| crystal | symmetry | system | functional | remark | result |
|---|---|---|---|---|---|
| ordered Hf₀.₅Zr₀.₅O₂ | Pc | Ta(Hf)–Al(Zr), polar orthorhombic phase, Hf and Zr in alternate (001) planes, charge +1, spin 1/2, about C1 symmetry, nucleus: Ta with 7 O at 1.93 to 2.22 Å, part of the defect, 3.25 Å from the atom with the most spin | HSE | transition-metal guests' couplings missed their lab check; a lower, rearranged state exists; the PAW potential made test molecules' isotropic parts too large; the isotropic part lacks core polarization; in a test radical the isotropic part was over 25% off the all-electron value | smallest-magnitude principal value of the ¹⁸¹Ta hyperfine coupling tensor -4.07 MHz; principal ¹⁸¹Ta HFCC (second largest in magnitude) -4.90 MHz; ¹⁸¹Ta hyperfine tensor principal value of largest magnitude -5.13 MHz |
| Nb | Im-3m | Ti-O pair (Ti on Nb's site and interstitial O), 108-site supercell, 1.95 Å apart, sharing 4 host neighbours, O beside 5 Nb | r²SCAN | not checked against measurements | Eb (positive if bound) 0.510 eV |
| otherwise clean GaP(110) | - | reaction In(CH3)2* → InCH3* + CH3(g) (desorption of a radical) at a surface P atom, 1.25 nm² cell | r2SCAN+rVV10 | - | In–C bond length in the reactant state, before scission 2.16 Å |
| bare rhodium (111) substrate | - | band of the antisymmetric deformation of CH3 bonded to two Rh (the higher in wavenumber of 2 such; one mode per cell) at the reacting site after the step OMe* → O* + CH3* (earlier: OMe is adsorbed alone), 1.0 nm² cell | r2SCAN+rVV10 | not checked against measurements; the product may have lower forms | IR intensity per cell with the field normal to the surface 0.0 km/mol |
| In-Zn-O in the amorphous phase (In:Zn at. ratio 1:2) | - | In atom (bonded to 6 O; 2.98 Å from the defect) at interstitial H (charge -1; as a hydroxyl; nearest metals Zn at 2.3 Å, Zn at 2.5 Å, In at 2.6 Å, In at 2.6 Å and In at 2.8 Å) | LAK on r2SCAN geometries | such values missed their lab check, which had only other elements; a learned potential made the glass; it may ionize in a larger cell; metals trap two of the electrons, and in HSE06 such forms are almost never as stable as charge +1; includes a lasting rearrangement of the glass | indium-115 quadrupolar coupling C_Q -87 MHz |
| single Ir atom adsorbed at the B step edge (triangular microfacet) of Hf(0001) | - | - | transition-state theory on r2SCAN+rVV10 with PBEsol's prefactor | this method missed its lab check on barriers; the adatom is metastable, as it's lower once it enters or rearranges the surface; the program warned about an electronic state; the slab's magnetism may be an artefact; the prefactor is assumed, and may be tenfold off | frequency per pathway of exchange descent at the step edge at 25 °C 550 s⁻¹; frequency per pathway of exchange descent at the step edge at 100 °C 48000 s⁻¹; frequency per pathway of exchange descent at the step edge at 250 °C 7.9e+06 s⁻¹; frequency per pathway of exchange descent at the step edge at 400 °C 1.3e+08 s⁻¹ |
| polar orthorhombic (Pca21) HfO₂ with Al on 12.5% of the cation sites and Mo on 6.25% of the cation sites | - | stress-free, one quasi-random Hf26Al4Mo2O64 cell, single domain, axis 1 the long one and 3 along the polarization as counted from fluorite | GGA-PBEsol | not checked against measurements | C11 246 GPa; C22 333 GPa; C33 355 GPa; C23 109 GPa; C13 66 GPa; C12 91 GPa |
| Ti_6 on single-layer MoTe₂ | - | unreacted with the surface | r2SCAN+rVV10 | this method missed its lab check; the flat form isn't level | E(heaped or upright) − E(flat-lying) -1.66 eV |
| In-Zn-O in the amorphous phase (In:Zn at. ratio 2:1) | - | Zn atom (bonded to 4 O; 3.51 Å from the defect) at an O vacancy holding one H (charge -1; as H on metal; the missing O was bonded to 2 In and 2 Zn; nearest metals Zn at 1.8 Å, In at 1.8 Å, Zn at 2.3 Å, In at 2.3 Å and Zn at 3.3 Å) | HSE06 on r2SCAN geometries | such values missed their lab check; a learned potential made the glass; the structure isn't a minimum in HSE06; it may ionize in a larger cell; metals trap two of the electrons, and in HSE06 such forms are almost never as stable as charge +1 | ⁶⁷Zn C_Q 38.8 MHz |
| NH₂/NH-terminated β-Si₃N₄(0001) (6.0 NH₂ nm⁻², 6.0 NH nm⁻²) | - | band of the skeletal bend at C bonded to three C and N (mixed with the skeletal bend at Mo bonded to four N; rock of CH3 bonded to C; one mode per cell) at the reacting site after the step N-H* + Mo(NtBu)2(NMe2)2 → N-Mo(NtBu)2(NMe2)* + HNMe2, 1.5 nm² cell | rev-vdW-DF2 | such values missed their lab check in r2SCAN+rVV10; the product may have lower forms | ω_harm 452 1/cm |
| bare In₀.₅Ga₀.₅As(110) surface | - | surface Ga atom (bonded to 3 As, and to O of the adsorbate; 0.6 Å below the adsorbate-free surface's top heavy atom) beside intact adsorbed HCOOH, coverage 0.69 per nm² | r2SCAN+rVV10 | the alloy is an ordered stand-in | length of the Ga–As bond 2.46 Å; substrate–adsorbate bond distance d(Ga–O) 2.07 Å |
| Na and B co-doped wurtzite ZnO (8.33% and 8.33% of cation sites, respectively) | - | stress-free, one quasi-random Zn40Na4B4O48 cell, single domain | GGA-PBEsol | not checked against measurements | C11 162 GPa; C12 95 GPa; C13 88 GPa; C33 175 GPa; C44 34 GPa |